When a Pb3Se4Tl(201) slab [Cmmm, No. 65] is calculated with r²SCAN+rVV10, the surface energy is 0.36 J/m².
We ran r²SCAN on a Ba3FeO9Ta2(0001) slab [P-3m1, No. 164] (remark: may be polar) and found that its surface energy is 1.38 J/m².
When an Ag8Ga7Mg16SbTe32(110) slab [I-42m, No. 121] is calculated with r²SCAN, the surface energy is 0.29 J/m².
When a BiO4Te(11-1) slab [Cc, No. 9] is calculated with r²SCAN+rVV10 (remark: may be polar), the surface energy is 0.95 J/m².
When the (100) surface of BaPt5Si2 [Immm] is calculated with r²SCAN, the surface energy is 1.14 J/m².
When a Ge2O7Sc2(100) slab [Fd-3m, No. 227] is calculated with r²SCAN (remark: perhaps lowered by a distortion), the surface energy is 2.08 J/m².
We ran r²SCAN on the (11-1) surface of Zr2Ta3Ge4 [P21/c] and found that its surface energy is 1.82 J/m².
We ran r²SCAN on a MgNi2-type Fe2Zr(0001) slab and found that its surface energy is 2.40 J/m².
We ran r²SCAN+rVV10 on an As5Sc6Se(10-1) slab [C2/m, No. 12] and found that its surface energy is 0.87 J/m².
We ran r²SCAN on a F6HfIn2(10-13) slab [P-3m1, No. 164] and found that its surface energy is 0.13 J/m².
We ran r²SCAN on a La2NSb(001) slab [P4/nmm, No. 129] and found that its surface energy is 0.35 J/m².
When a Sc2Te3(103) slab [Fddd, No. 70] is calculated with r²SCAN+rVV10, the surface energy is 0.51 J/m².
When the (100) surface of K2ZnGeO4 [Pca21] is calculated with r²SCAN, the surface energy is 0.74 J/m².
When a HfNTiZn(150) slab [Cmcm, No. 63] is calculated with r²SCAN, the surface energy is 1.80 J/m².
We ran r²SCAN on a B1 OSr(100) slab and found that its surface energy is 0.62 J/m².
We ran r²SCAN on an O3Ru(10-10) slab [P6322, No. 182] and found that its surface energy is 0.57 J/m².